| crystal | symmetry | case | theory | remark | result |
|---|---|---|---|---|---|
| breaking of the Si-O bond in a cluster model of SiO2, Si(OSiH3)F2-OSiH3, on reaction with OH⁻ in the aqueous phase | - | no further explicit waters, etchant at 1 mol/L, associative path | ωB97M-V/SMD//B3LYP-D4 | this method missed its lab check; the change with temperature is unreliable; with so few waters the barrier may be far off | ΔG‡ at 80 °C (maximum rise in G from the reactants or any prior minimum) 71.9 kJ mol⁻¹; log10 of the pseudo-first-order Eyring rate constant per bond in s⁻¹ at 80 °C and 1 mol/L etchant 2.2 |
| Ag substituting for Ir at the Σ3 (112)[1-10] symmetric tilt grain boundary in CsCl-type IrAl | - | one solute atom per 0.88 nm² | RPBE | not checked against measurements | minimum segregation energy over all sites, relative to a substitutional site in bulk IrAl (negative if bound) -0.64 eV |
| the gas-phase dissociation Cr(CO)5(N2)⁺ → Cr(CO)5⁺ + N2 | - | - | ωB97M-V//ωB97X-D3(BJ) | not checked against measurements; far from the other functionals; a ground state's spin is unsure | ΔE_diss(0 K) 0.81 eV |
| reaction AlH3(N(CH3)3)* → AlH3* + N(CH3)3* on Al/Co-terminated CoAl(110) precovered with 3.3 CH2CHCH2 per nm² | - | 0.91 nm² cell | harmonic transition-state theory on r2SCAN+rVV10//rev-vdW-DF2 | the same calculation in rev-vdW-DF2 missed its lab check on clean surfaces' barriers; only an estimate, as no saddle converged; the slab's lower magnetic state isn't used; may be too fast, as any rise to the separated fragments isn't counted | log10 k_fwd (s⁻¹) at 200 °C 8.1; log10 k_fwd (s⁻¹) at 300 °C 9.1; log10 k_fwd (s⁻¹) at 400 °C 9.7; log10 γ (reaction probability per gas-phase collision with the surface, no blocking by the layer, 300 °C) 0.0 |
| surface reaction cyclo[C(CH2O)CHCHCHCH](ads) → cyclo[C(CH2)CHCHCHCH](ads) + O(ads) on Ir(100) | - | - | rev-vdW-DF2 | the barrier may be too low, as DFT didn't follow the whole path | O–C distance in the transition state, breaking bond 2.19 Å; ν_imag of the transition state (magnitude, slab frozen) 165 cm^-1; net Bader charge of the adsorbate at the transition state -0.77 e; ZPVE correction to the forward barrier height -0.07 eV |
| amorphous GaZnO_x (Ga/Zn = 2/1) | - | O atom (bonded to 1 Ga and 2 Zn; 3.01 Å from the defect) at an O vacancy with one H 4.1 Å away (charge -1; as H on metal; the missing O was bonded to 2 Ga and 1 Zn; the metals nearest to the vacant site are Zn at 1.3 Å, Ga at 1.4 Å, Ga at 2.5 Å, Ga at 3.3 Å and Ga at 3.7 Å) | LAK on r2SCAN geometries | such values missed their lab check; a learned potential made the glass; metals trap two of the electrons; includes a lasting rearrangement of the glass | nuclear quadrupole coupling constant C_Q of ¹⁷O 4.01 MHz |
| Ru | P63/mmc, #194 | solute Co on the (0001) surface, unreconstructed, with the A step (close-packed, with a square microfacet), on the vicinal (01-19) surface with terraces 10.5 Å wide on average, between A and B steps in turn, one Co per 8.1 Å of step, with Co in place of a top-layer Ru atom in the terrace's middle | PBEsol | converged only to about 0.04 eV | work-function shift Δφ with respect to the clean surface 0.00 eV |
| α-quartz SiO2 | P3221, #154 | Li–Ga complex (Li_{i}–Ga_{Si}), in its lowest form at each charge | HSE06 | the supercell may bias an open shell's anisotropy; not checked against measurements | ΔE^f (q = +1, E_F = E_v, hydrostatic, ΔV/V_0 = -1.5%) 40 meV; ΔE^f (q = +1, E_F = E_v, hydrostatic, ΔV/V_0 = +1.5%) -34 meV; E_form(ε_biax = -2%) − E_form(ε_biax = 0), (001) plane, q = +1, E_F = E_V 116 meV; E_form(ε_biax = +2%) − E_form(ε_biax = 0), (001) plane, q = +1, E_F = E_V -106 meV; change in defect formation energy at -1% strain under uniaxial stress along [100] for charge state +1, most favorable orientation, Fermi level at the VBM 8 meV; change in defect formation energy at +1% strain under uniaxial stress along [100] for charge state +1, most favorable orientation, Fermi level at the VBM -32 meV |
| adsorbed Al(C2H5)3I on the Al/Cu-terminated (001) facet of the η2 phase of CuAl (lattice parameters a > c > b) | - | - | RPBE//rev-vdW-DF2 | the same calculation in rev-vdW-DF2 missed its lab check | formation energy relative to Al(s), CH4(g), HI(g) and H2(g) 3.36 eV |
| monoclinic HfO2 | P21/c | Sn on Hf's site next to Sn on Hf's site, charge +1, spin 1/2, about C1 symmetry, nucleus: O with 2 Sn at 2.05 to 2.10 Å and 1 Hf at 2.10 Å, 2.7 Å from the atom with the most spin | r2SCAN on HSE06 geometries | - | net spin within the atom's Voronoi cell 0.072 electrons |
| Ti45Al30O25 in the amorphous state | - | melt-quenched | PBEsol | a learned potential made the glass | min. O–O NN distance 2.37 Å; shortest O–Al distance 1.82 Å; shortest O–Ti distance 1.86 Å; min. Al–Al NN distance 2.44 Å; shortest Al–Ti distance 2.51 Å; min. Ti–Ti NN distance 2.46 Å |
| Cr at the Σ3 (112)[1-10] symmetric tilt grain boundary in fcc Cu | - | substituting for Cu 2.5 Å from the boundary plane, one solute atom per 0.63 nm² | r2SCAN | this method missed its lab check | E_seg relative to a substitutional site in bulk Cu (negative if bound) 0.02 eV |
| amorphous InZnO_x (In/Zn = 1/5) | - | O atom (bonded to 1 In and 3 Zn at 1.93 to 2.43 Å), defect-free, quenched sample 4 | HSE06 on r2SCAN geometries | such values missed their lab check; a learned potential made the glass | nuclear quadrupole coupling constant C_Q of ¹⁷O 2.68 MHz |
| Al at the coincidence interface of Mo(110) with Ti(0001) | - | one solute atom per 1.05 nm², matched at 15:14 surface cells, rotated by 0.4°, Ti strained by 1.4% and -0.6% | r2SCAN | not checked against measurements; an idealized interface, with no sites tried inside the Ti; the partner has distorted; a lower, rearranged form isn't counted; may depend strongly on the coverage; the host has moments that may be an artifact | solute segregation energy to the free Mo fracture surface relative to a substitutional site in bulk Mo (negative if bound) -0.76 eV |
| Ge-I | - | C-vacancy complex (V_{Ge}–C_{Ge}), at the measured lattice, charge -3, spin 1/2, about Cs symmetry, nucleus: Ge with 4 Ge at 2.44 to 2.48 Å, 3.55 Å from the atom with the most spin | PBEsol on HSE06 geometries | the isotropic part lacks core polarization | isotropic ⁷³Ge hyperfine constant -8.64 MHz; ⁷³Ge dipolar hyperfine constant T (A∥ = a_iso + 2T) -1.83 MHz |
| MoSSe homobilayer with atomic sequence S-Mo-Se-Se-Mo-S from the bottom, stacked midway between AbA BcB and AbA CaC | - | under a vertical pressure of 2 GPa, sites lettered from the bottom, anions in capitals | optB86b-vdW | not checked against measurements; sensitive to the choice of valence shells | energy (enthalpy) difference with respect to the AbA BcB configuration 26.91 meV per unit cell; vertical separation between the closest atomic planes of neighboring layers 3.116 Å |